Computed values

HSE06 run on diamond cubic Si (space group Fd-3m), Ge on Si's site next to interstitial F, net spin 1 μB at charge 0 and 0 μB at charge -1, in a metastable form at charge 0 (remark: one charge is never the lowest (negative U); the pair isn't bound at some charges; such barriers missed their lab check, and real ones can be far lower) finished: classical electron capture barrier at charge 0 from the configuration coordinate diagram = 1.35 eV